{"compound": "silicon carbodiimide nitride (Si2CN4)", "space_group": "Aea2, no. 41", "system": "Pd-for-Si substitution", "method": "DD-RSH-CAM", "nearest-neighbour Pd–N distance, charge state -1 [Å]": 1.96, "off-center displacement of Pd (charge state -1) [Å]": 0.45, "nearest-neighbour Pd–N distance, charge state -2 [Å]": 2.09, "off-center displacement of Pd (charge state -2) [Å]": 0.51, "nearest-neighbour Pd–N distance, charge state -3 [Å]": 2.11, "off-center displacement of Pd (charge state -3) [Å]": 0.78}